Computed values

formula	symmetry	case	method	remark	result
alpha-quartz SiO2	P3221	interstitial F, charge 0, spin 1/2, about C1 symmetry, nucleus: Si with 4 O at 1.59 to 1.62 Å, 3.63 Å from the atom with the most spin	DD-PBE0 on HSE06 geometries	-	Voronoi atomic spin population ρ 0.005 electrons
fully strained (unrelaxed in-plane) epitaxial Pt layer on Rh(100)	-	2 atomic layers	r2SCAN+rVV10	-	surface work function 5.83 eV; min. distance, first deposited layer to substrate rhodium atoms 2.73 Å; first-layer Bader charge per atom -0.06 e; top-layer spin magnetic moment per atom (Hirshfeld, absolute value) 0.00 μB; d-band centre of the outermost atomic layer, referenced to the Fermi energy -2.35 eV
Hdmap adsorbed on Ni/Si-terminated NiSi(010) (axes b < a < c)	-	Hdmap: 1-dimethylamino-2-propanol	detailed balance with unit sticking on optB88-vdW//rev-vdW-DF2	the same calculation in rev-vdW-DF2 missed its lab check on binding energies	log10 of the desorption rate constant in s⁻¹ at 200 °C 4.2; log10 of the desorption rate constant in s⁻¹ at 300 °C 6.7; log10 of the desorption rate constant in s⁻¹ at 400 °C 8.4
perovskite SrTiO<sub>3</sub> with 1 Sc substituting for Ti and 1 H interstitial per 8 formula units	-	lowest-energy configuration found, zero stress, space group P1, pseudocubic axes with a ≤ b ≤ c	PBEsol on r2SCAN+rVV10 geometries	not checked against measurements	average Born effective charge of H along the a axis 0.68 e; site-averaged b-axis Born effective charge of hydrogen 0.94 e; average Born effective charge of H along the c axis 0.30 e
InGaZnO<sub>4</sub> (amorphous, low density, 5.53 g/cm³)	-	Ga atom (bonded to 4 O; 3.36 Å from the defect) at interstitial H (charge -1; as H on metal; nearest metals Ga at 1.5 Å, Ga at 2.5 Å, Ga at 2.6 Å, Zn at 3.2 Å and Ga at 3.4 Å)	DFT-r2SCAN	not checked against measurements; a learned potential made the glass; usually not the lowest form at this charge; includes a lasting rearrangement of the glass; without the cell's charged background, about 0.2 eV higher per unit of positive charge; with the core hole its sign may differ	Ga 1s binding energy shift without final-state effects, relative to the Ga average in the defect-free film 0.36 eV; initial-state Ga 1s core-level binding energy shift relative to the same atom in the defect-free structure 0.37 eV
clean (111) facet of Cu<sub>2</sub>O	-	ordered monolayer of C6H6O (R-OH → RO* + H*, R = phenyl, H* on a surface anion), packing density 4.84 molecules/nm², 3 per supercell	r2SCAN+rVV10 on rev-vdW-DF2 geometries	not checked against measurements; a non-stoichiometric surface may be more stable; not every molecule is bonded to the surface; protons moved, so the layer isn't quite the equation's product; includes a rearrangement of the surface	reaction energy per molecule relative to the uncoated surface and gas-phase molecules (negative = favorable) -1.35 eV
Mg-doped m-Hf<sub>0.5</sub>Zr<sub>0.5</sub>O<sub>2</sub> (P21/c), 6.25 cat% Mg, with 3.12% compensating O vacancies	-	lattice-matched to the polar phase's (001) plane under -2% biaxial strain, own minimum-energy orientation, cation disorder from a single Hf<sub>15</sub>Zr<sub>15</sub>Mg<sub>2</sub>O<sub>62</sub> SQS	DFT-PBEsol	not checked against measurements	shortest lattice parameter of the pseudocubic cell 4.939 Å; pseudocubic lattice parameter b<sub>pc</sub>, with a<sub>pc</sub> ≤ b<sub>pc</sub> ≤ c<sub>pc</sub> 5.110 Å; largest pseudocubic lattice parameter 5.363 Å
formation of Ta((CH<sub>3</sub>)<sub>3</sub>CNH)(N(CH<sub>3</sub>)<sub>2</sub>)3(CH<sub>3</sub>O) from Ta((CH<sub>3</sub>)<sub>3</sub>CN)(N(CH<sub>3</sub>)<sub>2</sub>)3 and CH<sub>3</sub>OH in the gas phase	-	-	ωB97X-D3(BJ)	-	reaction entropy ΔS<sub>r</sub> (298 K, 1 bar) -168.2 J/(mol K); ΔZPE_rxn 7.0 kJ mol⁻¹
gaseous HfCp2H2	-	name: bis(cyclopentadienyl)dihydridohafnium	ωB97M-V without VV10//ωB97X-D3(BJ)	-	molecular dipole moment 2.44 D
interstitial H near the interface of Al2O3 on GaN(0001)	-	2.5 Å into the GaN from interface 1, the Ga face, (0001), of GaN against Al2O3, bonded to 1 N at charge +1, bonded to 2 Ga at charge -1	DFT-r2SCAN	one site in one model; one charge is only metastable; its depth differs with its charge; the same calculation in HSE06 missed its lab check	defect transition level (+1/0) above E<sub>V</sub> of GaN 3.62 eV; defect transition level (+1/-1) above E<sub>V</sub> of GaN 2.43 eV
single Ru adatom on graphene under 3% of biaxial tension	-	-	r2SCAN+rVV10	this method missed its lab check on barriers	hopping diffusion barrier E<sub>hop</sub> along the lowest-barrier direction 0.609 eV
(0001) surface of β-Si<sub>3</sub>N<sub>4</sub> bearing 6.0 NH<sub>2</sub> and 6.0 NH per square nanometer	-	band of the C-H stretch of CH3 bonded to N (the highest in wavenumber of 3 such; one mode per cell) at the reacting site after the step N-H* + SiMe2(NMe2)2 → N-SiMe(NMe2)2* + CH4, cell area 1.5 nm²	DFT-PBEsol	not checked against measurements; the product may have lower forms	infrared intensity per cell for polarization perpendicular to the surface 2.9 km/mol
adsorbate reaction NH* + O* ⟶ OH* + N* on the (110) surface of tungsten	-	-	rev-vdW-DF2	this method missed its lab check	barrier height from the separately adsorbed reactants 1.65 eV
a free-standing (110) film of 12 cation layers cut from monoclinic (P21/c) ZrO2	-	bare	r2SCAN+rVV10	not checked against measurements	average bond length in cation layer 1 from the surface (averaged over both surfaces) 2.079 Å; average bond length in cation layer 2 from the surface (averaged over both surfaces) 2.137 Å; average bond length in cation layer 3 from the surface (averaged over both surfaces) 2.135 Å; average bond length in cation layer 4 from the surface (averaged over both surfaces) 2.141 Å; average bond length in cation layer 5 from the surface (averaged over both surfaces) 2.142 Å; average bond length in cation layer 6 from the surface (averaged over both surfaces) 2.142 Å
Si2N2O	Cmc21	Cu on Si's site, charge -1, spin 1, about C1 symmetry, nucleus: Cu with 1 O at 1.82 Å and 3 N at 1.87 to 1.91 Å, part of the defect and with the most spin	DFT-HSE06	-	Voronoi atomic spin population ρ 0.990 electrons; s-projected spin magnetization within the atom's PAW sphere -0.004 electrons; spin-up minus spin-down p occupation in the atom's PAW sphere 0.027 electrons; d-projected spin magnetization within the atom's PAW sphere 0.938 electrons
H_O (one H on an O site) in amorphous In-Ga-Zn oxide with In:Ga:Zn = 1:3:2	-	-	DFT-r2SCAN	a learned potential made the glass; not checked against measurements	standard deviation across sites of the minimum activation energy for a single hop of H from a metal to a hydroxyl, in the +1 charge state 0.20 eV; standard deviation among sites of the lowest barrier to a single H jump between cations, q = +1 0.80 eV
aqueous-phase scission of the Si-C linkage by HF in the Si(CH<sub>3</sub>)<sub>3</sub>-CH<sub>3</sub> cluster representing a low-κ SiCOH dielectric	-	reactants plus 3 explicit H2O, etchant conc. 1 M, direct non-adduct route	ωB97M-V/SMD//B3LYP-D4	this method missed its lab check	reactant-complex free energy at 25 °C, referenced to the free reactants 27.2 kJ mol⁻¹; Gibbs energy at 25 °C of the hydrogen-transfer transition state TS1 with respect to the infinitely separated reactants 161.2 kJ mol⁻¹; free energy ΔG<sub>int</sub> at 25 °C of the reaction intermediate prior to bond scission relative to the free reactants 143.8 kJ mol⁻¹; Gibbs energy of the second transition state relative to the separated reactants (Si-F forms and Si-C breaks, 25 °C) 150.9 kJ/mol; ΔG of the product complex vs. separated reactants (25 °C) -92.0 kJ mol⁻¹
AlMe3 adsorbed on hydroxylated monoclinic HfO2(-111), with 2.3 terminal OH, 2.3 bridging OH and 2.3 H2O per nm²	-	0.76 intact molecules per nm²	ωB97M-V//r2SCAN+rVV10	not checked against measurements; counts from the monomer, though the vapour can be largely dimers; a bond of the surface opens	binding energy to the surface (negative if bound) -1.63 eV
amorphous In-Ga-Zn oxide (In:Ga:Zn = 1:1:4)	-	Zn atom (neighbours O at 1.95, 1.96, 1.97 and 2.01 Å; H at 1.77 Å; nearest metal Zn at 2.92 Å; 1.77 Å from the defect) at interstitial H (charge 0; as H on metal; nearest metals Zn at 1.8 Å, Zn at 2.0 Å, In at 2.4 Å, Zn at 2.6 Å and In at 3.0 Å)	LAK on r2SCAN geometries	a learned potential made the glass; the structure isn't a minimum in HSE06; the isotropic part lacks core polarization; this form is never the stable one in HSE06	zinc-67 isotropic hyperfine constant -53.4 MHz; smallest-magnitude principal value of the ⁶⁷Zn hyperfine tensor -35.1 MHz; intermediate-magnitude principal value of the ⁶⁷Zn hyperfine tensor -54.9 MHz; ⁶⁷Zn HFC tensor principal value of greatest magnitude -70.2 MHz
Ge	P6<sub>3</sub>/mmc	substitutional Al on the Ge site at the I3 (T2) (0001) stacking fault, net charge -1 e	HSE06 on r2SCAN geometries (VASP)	not checked against measurements	ΔE<sub>seg</sub> (site adjacent to the fault plane, nearest position, negative = segregation favored) 0.006 eV; E<sub>seg</sub> at the most stable site near the fault, negative for binding 0.002 eV
Ru segregant at the Ta-terminated Cu(111)/WC-type TaN(0001) coincidence interface	-	area per solute 0.66 nm², supercell with 4:3 surface cells, rotation angle 30°, in-plane strains in TaN of -0.6% and -0.6%	DFT-PBEsol	the same calculation in r2SCAN missed its lab check; an idealized interface, with no sites tried inside the TaN; the conductor would break within itself first	free-surface minus interface segregation energy per solute atom (Rice-Wang, negative = embrittling), with the solute on the TaN fracture surface -0.08 eV
amorphous In-Ga-Zn-O (In:Ga:Zn = 2:2:1)	-	Ga atom (bonded to 4 O at 1.82 to 1.89 Å) (the lower in coupling of 2 such), defect-free quenched configuration #1	LAK on r2SCAN geometries	such values missed their lab check; a learned potential made the glass	C_Q(⁷¹Ga) -20.4 MHz
the transition state of the gas-phase protolysis Pt(MeCp)(CH3)3 + CH3OH → Pt(CH3O)(MeCp)(CH3)2 + CH4	-	singlet path	ωB97X-D3(BJ)	-	interatomic distance R(Pt-C) of the cleaving bond 2.35 Å; Mayer bond index of the breaking Pt···C bond 0.43; interatomic distance R(H-O) of the cleaving bond 1.30 Å; Mayer bond index of the breaking H···O bond 0.37; forming Pt–O bond length 2.17 Å; Mayer's bond order for the nascent platinum-oxygen bond 0.36
Si	-	(Zn<sub>Si</sub>–H<sub>i</sub>) defect complex, charge 0, spin 1/2, about C1 symmetry, nucleus: Zn with 1 H at 1.75 Å and 3 Si at 2.33 to 2.39 Å, part of the defect, 2.39 Å from the atom with the most spin	DFT-HSE06	probably depends on the cell's size; the sign means little, as η is near 1	quadrupole coupling constant of ⁶⁷Zn -39.7 MHz; asymmetry parameter of the electric-field-gradient (EFG) tensor 0.96
V_O in TiN(001)/m-ZrO<sub>2</sub>(010)/TiN(001) with 5.5 additional O/nm²	-	N = 9.2×10¹³ cm⁻², m-ZrO<sub>2</sub> site coordinated to 3 Zr, 6.7 Å from the electrode's outermost plane at interface 2	DFT-r2SCAN	one site in one model	charge state at the electrode Fermi level 2 e; electron transfer to the electrode from the defect (QTAIM/Bader), number of electrons 0.73; shortest distance across the vacancy, Zr-Zr 3.70 Å
an isolated pair of neutral F and Te atoms	-	lowest electronic state found, classical scattering by the repulsive part of the potential, by centre-of-mass energy	scalar-relativistic ωB97M-V	not checked against measurements	σ<sub>MT</sub>(E = 100 eV) 3.25 Å²; σ<sub>MT</sub>(E = 300 eV) 1.98 Å²; σ<sub>MT</sub>(E = 1000 eV) 0.968 Å²; σ<sub>MT</sub>(E = 3000 eV) 0.450 Å²
the gas-phase ion-pair formation e⁻ + GaH2(NHMe) → GaH(NHMe)⁺ + H⁻ + e⁻	-	-	r2SCAN-D4//ωB97X-D3(BJ)	not checked against measurements	thermodynamic threshold energy at 0 K 9.48 eV
zinc-blende SiC	-	Au<sub>C</sub>, q = +3, n<sub>def</sub> = 1 × 10²⁰ cm⁻³, no scattering by free carriers	HSE06 (partly with r2SCAN force constants) + T-matrix and Boltzmann transport	the same calculation in r2SCAN missed its lab check on dopants that give free carriers; the defect's scattering is probably a little low; from a small supercell, whose images affect the defect strongly	mode-averaged phonon-defect scattering rate at 2 THz with only the interatomic force constants (IFCs) perturbed 0.23 ns⁻¹; mode-averaged phonon-defect scattering rate at 3 THz with only the interatomic force constants (IFCs) perturbed 1.5 ns⁻¹; mode-averaged phonon-defect scattering rate at 4 THz with only the interatomic force constants (IFCs) perturbed 11 ns⁻¹; mode-averaged phonon-defect scattering rate at 6 THz with only the interatomic force constants (IFCs) perturbed 89 ns⁻¹; mode-averaged phonon-defect scattering rate at 8 THz with only the interatomic force constants (IFCs) perturbed 110 ns⁻¹; mode-averaged phonon-defect scattering rate at 12 THz with only the interatomic force constants (IFCs) perturbed 110 ns⁻¹
polar orthorhombic (Pca21) HfO<sub>2</sub> with La on 12.5% of the cation sites and W on 6.25% of the cation sites	-	cell and ions relaxed to zero stress, single Hf<sub>26</sub>La<sub>4</sub>W<sub>2</sub>O<sub>64</sub> SQS cell	DFT-r2SCAN	not checked against measurements	mean high-frequency relative permittivity 4.77
a-InGaO (In:Ga = 2:1)	-	O atom (bonded to 1 In and 2 Ga; 2.71 Å from the defect) at interstitial H (charge -1; as H on metal; nearest metals Ga at 1.8 Å, In at 1.8 Å, In at 2.9 Å, Ga at 3.0 Å and Ga at 3.3 Å)	DFT-r2SCAN	such values missed their lab check; a learned potential made the glass; usually not the lowest form at this charge	electric quadrupole coupling constant C_Q of the O-17 nucleus 4.67 MHz; EFG tensor asymmetry 0.45
gas-phase dissociative ionization e⁻ + Si(vinyl)F2 → SiF2⁺ + C2H3 + 2 e⁻	-	-	ωB97M-V//ωB97X-D3(BJ)	not checked against measurements	thermodynamic threshold energy at 0 K 12.71 eV
C on Si's site near the interface of HfO2/SiO2 on Si0.75Ge0.25(001) strained to Si	-	distance into Si<sub>0.75</sub>Ge<sub>0.25</sub> from interface 1: 3.1 Å (upper (001) face of Si<sub>0.75</sub>Ge<sub>0.25</sub>, SiO<sub>2</sub> overlayer)	HISS	one site in one model; shallow levels aren't counted	charge state stable throughout the band gap of Si<sub>0.75</sub>Ge<sub>0.25</sub> 0.00 e